## ScIn2Al3N6 in P31m
PET-OMat-S (machine-learned potential) results
shear modulus (Hill average): 73.72 GPa
Young's modulus (Hill average): 190.0 GPa
highest zone-centre vibration of the computed cell: 694.6 cm⁻¹
energy of mixing from InAlN2 and ScAlN2 in the P3m1 structure: 2.687 meV/atom
Poisson's ratio (Hill average): 0.289
longitudinal speed of sound in a polycrystal: 7.287 km/s

## TaWTeS3, nanosheet
r2SCAN results
remark: doubtful
work function: 5.16 eV

## Sn2Ge2CSi7 in Cm
LDA results
density of states within about 0.4 eV of the Fermi level: 0.151 states/eV per atom

## InTaS2Se2 in Pm, nanosheet, N = 2 layers
HSE06 results
calculated band gap: 0.60 eV

## MoN(10-10) surface in P6_3/mmc, 4.9 Å slab
MACE-MPA-0 (machine-learned potential) results
surface energy: 1.63 J/m2

## 3C-SiC in F-43m
PET-MAD-S 1.6 (machine-learned potential) results
formation energy: -0.35 eV/atom
lab value: formation enthalpy = -65.3 kJ/mol (cubic, beta, 298.15 K)

## BN in Fmm2, nanosheet, layer number N = 1
LDA results
cleavage energy: 0.17 J/m2

## RuCu2Al6(10-10) surface in P-3m1, 14.1 Å slab
RPBE results
work function: 4.34 eV

## C16 Zr2Ni(101) surface in I4/mcm, 6.1 Å slab
PBE results
mean distance to the nearest neighbour: 2.620 Å
distance between the film's outermost nuclei: 4.557 Å
shortest distance between two atoms: 2.563 Å

## Sn3N4 in I4_1/amd, gallium substitutional on tin (GaSn) (4-fold site), 1-in-12 replacement
mBJ results
net spin moment of the cell: 1 μB
largest spin moment on one atom: 0.129 μB

## Mg2Cd3O5 in C2/m, neutral magnesium monovacancy (VMg), 30-atom simulation cell
PBE results
mean outward shift of the defect site's first shell of neighbours: 0.246 Å
largest shift of a host atom: 0.302 Å

## SbSeI in Pnma
PBE+D3(BJ) results
formation energy: -0.48 eV/atom
lab value: formation enthalpy = -22.3 kcal/mol (vapour pressure measurement)